First-principles data

According to r2SCAN meta-GGA, Al substituting for Ir at the metastable form of the coincidence interface of IrAl(110) with O-terminated α-quartz SiO2(0001) (most stable configuration, interfacial area of 1.27 nm² per antisite, 10:6 surface-cell matching, rotated 0°, strains of 1.4% and -0.6% applied to SiO2) (remark: an idealized interface, with no sites tried inside the SiO2; the partner has distorted; the clean interface may be only metastable; the host has moments that may be an artifact) has an Al antisite to nearest O separation of 1.94 Å, an Al antisite to nearest Ir separation of 2.54 Å, a minimum Al-Al interatomic distance measured from the antisite atom of 2.64 Å, a net Bader charge of the antisite Al of 2.20 e and a Voronoi polyhedron volume, Al antisite of 16.1 Å3.